Simulation summary

HSE06-D3(BJ)//r2SCAN+rVV10 predicts that the reaction SiHCl3(g) → SiCl3* + H* (dissociative adsorption) at the two atoms of one dimer (bare Si and bare Si) on clean Si(001)-2×1 (2.36 nm² cell) (remark: r2SCAN+rVV10 missed its lab check on barriers) has an activation barrier from the adsorbed state of 0.30 eV, an E$_{TS}$ relative to separated reactants of -0.24 eV, a reverse barrier height E$_b$,rev of 2.41 eV and a maximum uphill energy along the reaction pathway, from any state to any later one of 0.30 eV.
HSE06-D3(BJ)//r2SCAN+rVV10 gives the reaction C2H5O* → C2H4 + O* + H* at a full inhibitor layer of ethanol (bound by EtOH + OH* → C2H5O* + H2O; 3.4 per nm²) on amorphous WO$_3$, OH coverage 4.1 nm⁻² (native WOx model) (1.46 nm² periodic slab model) (remark: r2SCAN+rVV10 missed its lab check on layers' densities and losses; a lower path may exist; may be too low, as electrons probably enter the slab's coarsely sampled conduction band; one patch of a glass that a learned potential made) an activation energy barrier of 1.92 eV.
r2SCAN+rVV10 gives the reaction Ta-O + NH3 → Ta-NH2 + H-O of one molecule with one Ta-O bond in Ta$_2$O$_5$ in the amorphous state (one site chosen for a low-lying TS, d(Ta–O) = 2.04 Å, ∠Ta–O–Ta = 110°, 6 O on the attacked Ta, 2 Ta on the leaving O) (remark: barely checked against measurements; a learned potential made the glass; other bonds change too; probably about 0.2 eV too low, to judge by coupled cluster on molecules; the search is unsure in glasses with a metal; includes the molecule's move from another atom, where it may react more easily; the attacked bond doesn't fully break) an E$_a$ (from the molecule's lowest state next to the bond) of 0.67 eV.
RPBE//r2SCAN+rVV10 gives the etch step *NbOF2 + *F → NbOF3(g) (the Nb is an adatom, and takes F from the terrace) on Nb(110) with 7.3 F/nm² on the terrace (in-plane supercell area: 1.23 nm2) (remark: not checked against measurements; a higher saddle may lie on the way) an activation energy E$_a$ of 0.32 eV, a reverse activation barrier relative to the adsorbed products of 0.03 eV and an overall activation energy with desorption included, taken as the largest climb from any state to a later one of 1.30 eV.
RPBE//r2SCAN+rVV10 predicts that the etch step HBr(g) → Br (on 1 In) + H (on 1 As) (HBr splitting its H-Br bond, starting over In and As) on bare InAs(110) (1.57 nm² cell) (remark: not checked against measurements) has an intrinsic activation energy (relative to the adsorbed reactant) of 0.22 eV, a transition state energy with respect to the separated reactants of 0.27 eV, a transition-state energy relative to the final state, E$_{TS}$ − E$_{FS}$ of 1.12 eV and an effective activation energy E$_a$,eff (largest uphill climb from any state to a later one) of 0.27 eV.
ωB97M-V//r2SCAN+rVV10 gives the reaction NH3(g) + C2H5* → NH2* + C2H6(g) (exchange with a surface group; the molecule's H atom bonds to the surface group's C atom, and the rest of the molecule stays on the surface) at a surface Ga atom on otherwise clean GaN(11-20) surface (with an H-terminated N neighbour, 1.14 nm² supercell) (remark: not checked against measurements) an activation barrier from the adsorbed state of 2.00 eV, an E$_{TS}$ relative to separated reactants of 0.56 eV and an E$_a$,rev (from adsorbed products) of 1.42 eV.
r2SCAN+rVV10 gives the reaction O-Mg(C5H5)* + H2O → O-Mg(OH)* + CpH (co-reactant's ligand exchange; following O-H* + MgCp2 → O-Mg(C5H5)* + CpH; the grafted Mg is bonded to one O and one OH of the surface) on amorphous InGaZnO4 with 6.9 OH per nm² (1.16 nm² cell) (remark: this method missed its lab check on barriers; one patch of a glass that a learned potential made) an activation barrier from the adsorbed state of 0.79 eV, an E$_{TS}$ relative to separated reactants of -0.32 eV, an E$_a$,rev (from adsorbed products) of 0.23 eV and an overall reaction barrier, maximum energy rise from any state to a subsequent state, including product desorption of 1.42 eV.
optB88-vdW//r2SCAN+rVV10 gives the reaction O-H* + Ta(NMe2)5 → O-Ta(NMe2)4* + HNMe2 (Ta(NMe2)5 = pentakis(dimethylamido)tantalum) on amorphous Al2O3 with 7.2 OH per nm² (1.11 nm² cell) (remark: r2SCAN+rVV10 missed its lab check on barriers; crowded by its periodic images; includes a rearrangement of the surface; one patch of a glass that a learned potential made; other bonds change too; the slab has a lower form) an E$_a$ from the adsorbed state of 0.38 eV.